First-principles data

Crystal	Space group	System	Method	Remark	Result
HgMgS<sub>2</sub>	R3m	substitutional thallium on the mercury site, biaxial ε<sub>∥</sub> = +1.5% in (0001) ({111} in cubic indices), 1/7 substitution	PET-OMAD-S (machine-learned potential)	-	substitution energy 0.4 eV
LaPd2Ge2	I4/mmm	neutral Pd vacancy, 25-atom cell	r2SCAN	-	density of states within about 0.4 eV of the Fermi level 0.541 states/eV per atom
Zn<sub>3</sub>CdMg<sub>2</sub>O<sub>6</sub>	R3	-	PBE	doubtful	hole mass (harmonic mean over directions) 0.661 m_e
Al2BAs3	P3m1	neutral Al vacancy (site 2 of 2), 24-atom cell	PBEsol	-	mean outward shift of the defect site's first shell of neighbours -0.284 Å; largest shift of a host atom 0.354 Å
Bi2Sb2SeSTe4	-	sheet	r2SCAN	-	ionization potential 5.3 eV
AgNaF<sub>2</sub>	Pm	substitutional oxygen on the fluorine site (site 5 of 6), 8.33% O substitution	PBEsol	-	net spin moment of the cell 0.998 μB; largest spin moment on one atom 0.381 μB
NbHfBa<sub>2</sub>O<sub>6</sub>	P4/mmm	neutral missing oxygen atom (next to 1 Hf and 1 Nb), 30-atom simulation cell, with respect to the elemental phases	LDA	doubtful: it includes the strain energy of another functional's geometry	formation energy 7.2 eV
Cs<sub>2</sub>NF	Imm2	(100) slab, 3.7 Å thick	PET-MAD-S 1.6 (machine-learned potential)	-	surface energy 0.1 J/m²
NiCo<sub>2</sub>Si<sub>6</sub>	P-3m1	(11-20) slab, 5.6 Å thick	SevenNet-0 (machine-learned potential)	-	surface energy 1.0 J/m²
Bi<sub>4</sub>Sb<sub>4</sub>S<sub>6</sub>Te<sub>3</sub>Se<sub>3</sub>	Pm	-	PBE+D3(BJ)	doubtful: the gap is so narrow that the bands may be inverted	hole mass (harmonic mean over directions) 0.827 m_e
GaIn<sub>2</sub>Au<sub>3</sub>Sb<sub>2</sub>	Pmm2	-	PBEsol	-	density of states within about 0.4 eV of the Fermi level 0.398 states/eV per atom
InGaSeTe	Cm	sheet, 2 layers	PBE+D3(BJ)	-	electron affinity 4.3 eV
2H-tungsten(IV) selenide	P6<sub>3</sub>/mmc	substitutional sulfur on the selenium site, on 1 of 16 sublattice sites	PBE+D3(BJ)	-	substitution energy -0.6 eV
Cu<sub>2</sub>NiPt	Cm	(010) slab, 5.3 Å thick	PBEsol	-	mean distance to the nearest neighbour 2.448 Å; distance between the film's outermost nuclei 3.834 Å; shortest distance between two atoms 2.434 Å
Mg5Al2	C2/m	-	PET-MAD-S 1.6 (machine-learned potential)	-	volume 21 Å³ per atom
Sc3InN4	C2/m	(010) surface, 6.4 Å film	PBEsol	-	theoretical smallest direct gap 1.056 eV